According to DFT (r2SCAN), H_i in low-density a-InGaZnO4 (ρ = 5.24 g/cm³) (remark: a learned potential made the glass; not checked against measurements; leaves out levels buried in the valence band; some of its traps are shallow in r2SCAN, and may ionise in a larger cell) has a standard deviation over sites of the filled Kohn-Sham defect level (charge -1, as a hydroxyl beside two trapped electrons) of 0.34 eV.

At the HISS level, interstitial H in amorphous In-Ga-Zn oxide (In:Ga:Zn = 1:3:2) (remark: a learned potential made the glass; not checked against measurements; leaves out levels buried in the valence band; some of its traps are shallow in r2SCAN, and may ionise in a larger cell) shows a standard deviation over sites of the filled Kohn-Sham defect level (charge -1, as a hydroxyl beside two trapped electrons) of 0.58 eV.

At the HISS level, a-In-Ga-Zn-O (In:Ga:Zn = 2:1:3) containing an H_i defect (remark: a learned potential made the glass; not checked against measurements; leaves out levels buried in the valence band; some of its traps are shallow in r2SCAN, and may ionise in a larger cell) shows a standard deviation over sites of the filled Kohn-Sham defect level (charge -1, as a hydroxyl beside two trapped electrons) of 0.58 eV.